DFT-LDA gives Sb2S3 [R-3m] a calculated HOMO-LUMO energy gap ΔE_HL of 0.109 eV.
PBE0 gives the point defect N_Ge in 2H-Ge (-2% equibiaxial strain parallel to (0001), N doping level 25%) a calculated HOMO-LUMO energy gap ΔE_HL of 0.000 eV.
HSE03 gives the neutral point defect Zn_Sn in spinel Zn2SnO4 (supercell size: 28 atoms) a calculated HOMO-LUMO energy gap ΔE_HL of 0.000 eV.
GFN1-xTB (tight binding) predicts that the point defect N_C (site 1 of 2) in graphite (C) [P63/mmc] (dopant: N, 6.25%) has a calculated HOMO-LUMO energy gap ΔE_HL of 0.000 eV.
DFT-LDA gives a neutral Mo interstitial in 2H-MoSe2 [P63/mmc] (24-atom cell) a calculated HOMO-LUMO energy gap ΔE_HL of 0.000 eV.
PW91 gives the neutral point defect V_Sn (site 2 of 2) in SnSi2 [P3m1] (supercell size: 24 atoms) a calculated HOMO-LUMO energy gap ΔE_HL of 0.000 eV.
HSE gives the point defect P_Se (site 2 of 2) in ordered CdS0.5Se0.5 [R3m] (dopant: P, 12.5%) a calculated HOMO-LUMO energy gap ΔE_HL of 0.000 eV.
r²SCAN gives B20 CoGe a calculated HOMO-LUMO energy gap ΔE_HL of 0.000 eV.
GGA-PBEsol gives a neutral Si vacancy (site 1 of 11) in Ge5Si11 [Pm] (32-atom cell) a calculated HOMO-LUMO energy gap ΔE_HL of 0.000 eV.
HSE06@PBE gives BiSb5Te6 [P3m1] (remark: doubtful: the step to a band edge, which was taken from another method's bands, may not hold here) a calculated HOMO-LUMO energy gap ΔE_HL of 0.064 eV.
PBEsol+D3(BJ) gives the point defect Ge_Sb in a sheet of Bi2Sb2SeTe5 (1 out of 4) a calculated HOMO-LUMO energy gap ΔE_HL of 0.000 eV.
GGA-PBE gives the neutral point defect V_Ga (next to 4 Sb) in Ga3AsSb2 [I-4m2] (supercell size: 30 atoms) a calculated HOMO-LUMO energy gap ΔE_HL of 0.000 eV.
B3LYP predicts that the point defect P_O (next to 2 Ti) in tetragonal perovskite PbTiO3 (+2% equibiaxial strain parallel to (001), P doping level 4.17%) has a calculated HOMO-LUMO energy gap ΔE_HL of 1.174 eV, a net spin magnetization integrated over the cell of 1 Bohr magnetons and a max. atomic spin moment m_s of 0.304 Bohr magnetons.
RPBE predicts that the point defect Se_Te in ZrSiTe [P4/nmm] (1 out of 16) has a calculated HOMO-LUMO energy gap ΔE_HL of 0.031 eV.
PBEsol+D3 gives ordered GaAs0.5Sb0.5 [Pmm2] a calculated HOMO-LUMO energy gap ΔE_HL of 0.000 eV.
r²SCAN+rVV10 predicts that the point defect In_Sn in SnSb2Se2Te2 [R3m] (1 out of 4) has a calculated HOMO-LUMO energy gap ΔE_HL of 0.000 eV.